Simulation summary

r²SCAN gives Au5In4 (#12) a width of the hyperbolic region of 0.00 eV and an absorptive part ε_2 of the interband dielectric function averaged from 800 to 2500 nm of 55.

r2SCAN+rVV10 predicts that Y2ScSe4 (#74) has a width of the hyperbolic region of 0.06 eV and an absorptive part ε_2 of the interband dielectric function averaged from 800 to 2500 nm of 0.53.